1. Mo5Ag (C2/m), (100) surface, 7.7 Å film: r²SCAN+SOC density of states within about 0.2 eV of the Fermi level 0.752 states/eV per atom
2. La2CuSi (R3m), (11-20) surface, 6.3 Å film: HSE06 density of states within about 0.2 eV of the Fermi level 0.658 states/eV per atom
3. YTi2Ga2 (I4/mmm), (100) surface, 6.0 Å film: PBEsol density of states within about 0.2 eV of the Fermi level 1.310 states/eV per atom, spin polarisation near the Fermi level 11.55 %, largest spin moment on one atom 0.963 μB
4. (10-10) Sc₃PtZn₃Si₂ surface (P-62m, hexagonal), 5.6 Å thick: HSE12s density of states within about 0.2 eV of the Fermi level 0.263 states/eV per atom
5. (100) HfAsP surface (P4/nmm, tetragonal), 14.3 Å thick: LDA density of states within about 0.2 eV of the Fermi level 0.335 states/eV per atom
6. (001) BaIn₄Ge₂ surface (P4₂/mnm, tetragonal), 4.5 Å thick: r2SCAN (remark: doubtful) density of states within about 0.2 eV of the Fermi level 0.277 states/eV per atom
7. Ti5Co4Al (P4/mmm), (110) surface, 8.1 Å film: PBEsol density of states within about 0.2 eV of the Fermi level 0.872 states/eV per atom, largest spin moment on one atom 0.000 μB
8. (100) HfZr₂CN₂ surface (I4/mmm, tetragonal), 9.7 Å thick: r2SCAN density of states within about 0.2 eV of the Fermi level 0.390 states/eV per atom